First-principles data

amorphous MoO3 with 4.1 OH per nm² (a model of molybdenum's native oxide), reaction O-H* + MoCl5 → O-MoCl4* + HCl (with that O pulled off the surface), 1.46 nm² cell, gas at 10 Pa by transition-state theory on optB88-vdW//r²SCAN+rVV10 (remark: r2SCAN+rVV10 missed its lab check on sticking probabilities; an upper limit; from a constrained structure, not a true saddle; one patch of a glass that a learned potential made; other bonds change too; with estimated vibrations) => log10 of the net rate per site in s⁻¹, ignoring competing reactions (150 °C) 3.3, log10 of the net rate per site in s⁻¹, ignoring competing reactions (250 °C) 2.8, log10 of the net rate per site in s⁻¹, ignoring competing reactions (350 °C) 2.3, log10 of the net rate per site in s⁻¹, ignoring competing reactions (450 °C) 1.9
amorphous HfO2 with 6.7 OH/nm², bis(ethylcyclopentadienyl)ruthenium adsorbed on a full inhibitor layer of acetylacetone (enol) (bound by Hacac + OH* → C5H7O2* + H2O; 3.3 per nm²), less one molecule per cell,, 1.19 nm² cell by optB88-vdW//r²SCAN+rVV10 (remark: not checked against measurements; crowded by its periodic images; one patch of a glass that a learned potential made) => molecular adsorption energy (negative if bound) -1.03 eV